Simulation summary

MoW2B6 in R-3m was studied in hybrid DFT (HSE06) (remark: doubtful: the cell and its end members may not have kept one structure), where its energy of mixing ΔE_mix (reference states: MoB2 and WB2, both in space group P6/mmm) equals -8.427 meV per atom.